With HSE06 on r2SCAN geometries, we obtain for an In atom (bonded to 6 O; 3.85 Å from the defect) at interstitial H (charge -1; as H on metal; nearest metals Zn at 1.7 Å, In at 1.8 Å, Zn at 2.6 Å, Zn at 3.1 Å and Ga at 3.2 Å) in a-InGaZnO (In:Ga:Zn = 5:1:3) (remark: such values missed their lab check, which had only other elements; a learned potential made the glass; usually not the lowest form at this charge) a quadrupole coupling constant C_Q of ¹¹⁵In of 161 MHz.
Calculations on an In atom (bonded to 6 O; 3.79 Å from the defect) at interstitial H (charge +1; as a hydroxyl; nearest metals In at 2.4 Å, In at 2.6 Å, Ga at 2.9 Å, In at 3.0 Å and Ga at 3.1 Å) in amorphous InGaZnO<sub>4</sub> with LAK on r2SCAN geometries (remark: such values missed their lab check, which had only other elements; a learned potential made the glass) yield a quadrupole coupling constant C_Q of ¹¹⁵In of -62 MHz.
Calculations on an In atom (with a share of the trapped electrons; neighbours O at 2.15, 2.16, 2.16, 2.33 and 2.37 Å; nearest metal Zn at 2.76 Å; 2.1 Å from the defect) at an O vacancy (charge 0; the missing O was bonded to 2 In and 2 Zn; nearest metals Zn at 1.7 Å, In at 1.8 Å, In at 2.1 Å, Zn at 2.9 Å and Zn at 3.5 Å) in amorphous ternary oxide containing indium and zinc in a mole ratio of 1 to 2 with HSE06 on r2SCAN geometries (remark: such values missed their lab check, which had only other elements; a learned potential made the glass; it may ionize in a larger cell) yield a quadrupole coupling constant C_Q of ¹¹⁵In of -56 MHz and a quadrupolar asymmetry of 0.25.
With r2SCAN with semicore states, we obtain for an In atom (bonded to 5 O at 2.07 to 2.23 Å) (the higher in coupling of 2 such) in amorphous In-Ga-Zn oxide (In:Ga:Zn = 3:1:2) (defect-free, quenched sample 2) (remark: such values missed their lab check, which had only other elements; a learned potential made the glass) a quadrupole coupling constant C_Q of ¹¹⁵In of 349 MHz.
With DFT (r2SCAN), we obtain for an In atom (with a share of the trapped electrons; neighbours O at 2.12, 2.19, 2.20, 2.23 and 2.29 Å; nearest metal Zn at 3.06 Å; 2.15 Å from the defect) at an O vacancy (charge 0; the missing O was bonded to 2 In and 1 Ga; nearest metals Ga at 1.8 Å, In at 2.1 Å, In at 2.6 Å, In at 3.1 Å and In at 3.2 Å) in a-InGaZnO (In:Ga:Zn = 10:1:1) (remark: such values missed their lab check, which had only other elements; a learned potential made the glass; it may ionize in a larger cell) a quadrupole coupling constant C_Q of ¹¹⁵In of -165 MHz and a quadrupolar asymmetry of 0.67.
With DFT (r2SCAN), we obtain for an In atom (neighbours O at 2.03, 2.17, 2.26 and 2.32 Å; H at 1.76 Å; nearest metal Zn at 3.38 Å; 1.76 Å from the defect) at an O vacancy holding one H (charge -1; as H on metal; the missing O was bonded to 2 In, 1 Ga and 1 Zn; nearest metals In at 2.0 Å, Zn at 2.0 Å, Ga at 2.5 Å, In at 2.6 Å and Zn at 3.1 Å) in a-InGaZnO (In:Ga:Zn = 1:3:6) (remark: such values missed their lab check, which had only other elements; a learned potential made the glass; the structure isn't a minimum in HSE06; metals trap two of the electrons, and in HSE06 such forms are almost never as stable as charge +1; includes a lasting rearrangement of the glass) a quadrupole coupling constant C_Q of ¹¹⁵In of -414 MHz and a quadrupolar asymmetry of 0.36.
Calculations on an In atom (bonded to 5 O; 3.65 Å from the defect) at an O vacancy (charge +2; the missing O was bonded to 2 In and 1 Ga; nearest metals In at 2.2 Å, In at 2.2 Å, Ga at 2.3 Å, Ga at 3.5 Å and Ga at 3.5 Å) in amorphous ternary oxide containing indium and gallium in a mole ratio of 1 to 1 with HSE06 on r2SCAN geometries (remark: such values missed their lab check, which had only other elements; a learned potential made the glass) yield a quadrupole coupling constant C_Q of ¹¹⁵In of -229 MHz.
Calculations on an In atom (bonded to 5 O; 3.76 Å from the defect) at an O vacancy holding one H (charge -1; as H on metal; the missing O was bonded to 4 Zn; nearest metals Zn at 1.8 Å, Zn at 1.9 Å, Zn at 2.4 Å, Zn at 2.6 Å and Zn at 3.2 Å) in amorphous ternary oxide containing indium and zinc in a mole ratio of 1 to 5 with LAK on r2SCAN geometries (remark: such values missed their lab check, which had only other elements; a learned potential made the glass; it may ionize in a larger cell; metals trap two of the electrons, and in HSE06 such forms are almost never as stable as charge +1) yield a quadrupole coupling constant C_Q of ¹¹⁵In of -108 MHz.
With LAK on r2SCAN geometries, we obtain for an In atom (bonded to 6 O; 3.63 Å from the defect) at an O vacancy holding one H (charge +1; as H on metal; the missing O was bonded to 2 In and 2 Ga; nearest metals Ga at 2.0 Å, In at 2.1 Å, Ga at 2.3 Å, In at 2.7 Å and Ga at 3.3 Å) in amorphous ternary oxide containing indium and gallium in a mole ratio of 3 to 1 (remark: such values missed their lab check, which had only other elements; a learned potential made the glass) a quadrupole coupling constant C_Q of ¹¹⁵In of -96 MHz.
Calculations on an In atom (bonded to 5 O; 3.66 Å from the defect) at an O vacancy holding one H (charge +1; as H on metal; the missing O was bonded to 1 In and 3 Zn; nearest metals Zn at 1.7 Å, In at 2.2 Å, Zn at 2.4 Å, Zn at 2.5 Å and In at 3.3 Å) in amorphous ternary oxide containing indium and zinc in a mole ratio of 1 to 1 with LAK on r2SCAN geometries (remark: such values missed their lab check, which had only other elements; a learned potential made the glass) yield a quadrupole coupling constant C_Q of ¹¹⁵In of -111 MHz.
With LAK on r2SCAN geometries, we obtain for an In atom (bonded to 5 O at 2.02 to 2.56 Å) in amorphous In-Zn oxide (In:Zn = 1:3) (defect-free, quenched sample 4) (remark: such values missed their lab check, which had only other elements; a learned potential made the glass) a quadrupole coupling constant C_Q of ¹¹⁵In of -248 MHz.
With HSE06 on r2SCAN geometries, we obtain for an In atom (bonded to 4 O and 1 H; to 5 O without the defect; 2.20 Å from the defect) at an O vacancy holding one H (charge +1; as H on metal; the missing O was bonded to 1 In and 3 Zn; nearest metals Zn at 1.7 Å, Zn at 1.9 Å, In at 2.2 Å, Zn at 2.5 Å and Ga at 3.6 Å) in a-InGaZnO (In:Ga:Zn = 1:1:4) (remark: such values missed their lab check, which had only other elements; a learned potential made the glass) a quadrupole coupling constant C_Q of ¹¹⁵In of -254 MHz.
With LAK on r2SCAN geometries, we obtain for an In atom (bonded to 5 O; 3.58 Å from the defect) at an O vacancy holding one H (charge +1; as H on metal; the missing O was bonded to 3 In; nearest metals In at 2.0 Å, In at 2.2 Å, In at 2.5 Å, In at 3.2 Å and In at 3.7 Å) in amorphous In<sub>2</sub>O<sub>3</sub> (remark: such values missed their lab check, which had only other elements; a learned potential made the glass) a quadrupole coupling constant C_Q of ¹¹⁵In of -226 MHz.
With HSE06 on r2SCAN geometries, we obtain for an In atom (neighbours O at 2.03, 2.09, 2.10, 2.16 and 2.37 Å; nearest metal In at 3.09 Å; 2.66 Å from the defect) at interstitial H (charge +1; as a hydroxyl; nearest metals In at 2.6 Å, In at 2.6 Å, In at 2.7 Å, In at 2.8 Å and Zn at 3.5 Å) in a-InGaZnO (In:Ga:Zn = 5:1:6) (remark: such values missed their lab check, which had only other elements; a learned potential made the glass; includes a lasting rearrangement of the glass) a quadrupole coupling constant C_Q of ¹¹⁵In of -283 MHz and a quadrupolar asymmetry of 0.51.
Calculations on an In atom (bonded to 6 O at 2.03 to 2.38 Å) in a-InGaZnO (In:Ga:Zn = 3:2:1) (defect-free, melt-quenched sample 2) with LAK on r2SCAN geometries (remark: such values missed their lab check, which had only other elements; a learned potential made the glass; the sign means little, as η is near 1) yield a quadrupole coupling constant C_Q of ¹¹⁵In of -278 MHz.
With HSE06 on r2SCAN geometries, we obtain for an In atom (bonded to 6 O; 3.97 Å from the defect) at an O vacancy holding two H (charge 0; as two H on metals; the missing O was bonded to 3 In and 1 Zn; nearest metals Zn at 2.1 Å, In at 2.2 Å, In at 2.3 Å, In at 2.5 Å and Zn at 3.1 Å) in amorphous In-Ga-Zn oxide (In:Ga:Zn = 4:2:3) (remark: such values missed their lab check, which had only other elements; a learned potential made the glass) a quadrupole coupling constant C_Q of ¹¹⁵In of -121 MHz.
With HSE06 on r2SCAN geometries, we obtain for an In atom (bonded to 6 O; 3.17 Å from the defect) at interstitial H (charge -1; as a hydroxyl; nearest metals Ga at 2.4 Å, In at 2.6 Å, In at 2.7 Å, In at 2.8 Å and In at 3.2 Å) in a-InGaZnO (In:Ga:Zn = 4:1:1) (remark: such values missed their lab check, which had only other elements; a learned potential made the glass; metals trap two of the electrons, and in HSE06 such forms are almost never as stable as charge +1; includes a lasting rearrangement of the glass) a quadrupole coupling constant C_Q of ¹¹⁵In of -297 MHz.
With LAK on r2SCAN geometries, we obtain for an In atom (bonded to 6 O; 2.98 Å from the defect) at interstitial H (charge +1; as a hydroxyl; nearest metals Zn at 2.5 Å, Ga at 2.5 Å, In at 2.6 Å, Ga at 2.7 Å and In at 2.8 Å) in a-InGaZnO (In:Ga:Zn = 2:1:1) (remark: such values missed their lab check, which had only other elements; a learned potential made the glass) a quadrupole coupling constant C_Q of ¹¹⁵In of 230 MHz.
With DFT (r2SCAN), we obtain for an In atom (bonded to 5 O; 3.90 Å from the defect) at an O vacancy holding one H (charge +1; as H on metal; the missing O was bonded to 3 In and 1 Ga; nearest metals In at 1.9 Å, In at 2.5 Å, In at 2.6 Å, Ga at 2.7 Å and Zn at 3.0 Å) in a-InGaZnO (In:Ga:Zn = 1:2:1) (remark: such values missed their lab check, which had only other elements; a learned potential made the glass; includes a lasting rearrangement of the glass) a quadrupole coupling constant C_Q of ¹¹⁵In of -213 MHz and a quadrupolar asymmetry of 0.86.
Calculations on an In atom (bonded to 6 O; 3.79 Å from the defect) at an O vacancy holding one H (charge +1; as H on metal; the missing O was bonded to 1 In and 2 Ga; nearest metals Ga at 1.8 Å, In at 2.2 Å, Ga at 2.9 Å, Ga at 3.4 Å and Ga at 3.6 Å) in a-InGaZnO (In:Ga:Zn = 2:3:1) with HSE06 on r2SCAN geometries (remark: such values missed their lab check, which had only other elements; a learned potential made the glass; includes a lasting rearrangement of the glass) yield a quadrupole coupling constant C_Q of ¹¹⁵In of -233 MHz.
Calculations on an In atom (bonded to 6 O; 3.28 Å from the defect) at an O vacancy (charge 0; the missing O was bonded to 3 In; nearest metals In at 1.7 Å, In at 1.8 Å, In at 2.8 Å, In at 3.3 Å and In at 3.7 Å) in amorphous ternary oxide containing indium and zinc in a mole ratio of 2 to 1 with HSE06 on r2SCAN geometries (remark: such values missed their lab check, which had only other elements; a learned potential made the glass) yield a quadrupole coupling constant C_Q of ¹¹⁵In of -214 MHz.